Simulation summary

When cubic strontium zirconium trioxide is calculated with HSE06@PBE, the computed band gap is 5.2 eV.
We ran SevenNet-l3i5 (machine-learned potential) on Ca3Ag2 (space group P4/mbm, #127) and found that its bulk modulus is 33 GPa.
We ran r2SCAN on α-hexaboron monoxide (-1.5% axial strain in the [0001] direction) and found that its energy relative to the unstrained cell is 2.591 meV/atom and its uniaxial stress, positive in tension is -7.336 GPa.
We ran LAK on PbSrHf2O6 (space group P-6m2, #187) and found that its mean electron mass is 0.52 electron masses.